DFT results

Sr6Pd2Au [P-31m] | r2SCAN | number of electrons in occupied 4d states per Pd atom: 9.8 | occupied Pd 4d band center relative to the Fermi level: -2.81 eV | number of electrons in occupied 5d states per Au atom: 9.9 | occupied Au 5d band center relative to the Fermi level: -4.69 eV
RbCoTiTe3 [P21/m] | r2SCAN+rVV10 | number of electrons in occupied 4p states per Rb atom: 6.0 | occupied Rb 4p band center relative to the valence band maximum: -12.12 eV | number of electrons in occupied 3d states per Co atom: 7.7 | occupied Co 3d band center relative to the valence band maximum: -2.48 eV | number of electrons in occupied 3d states per Ti atom: 2.8 | occupied Ti 3d band center relative to the valence band maximum: -2.28 eV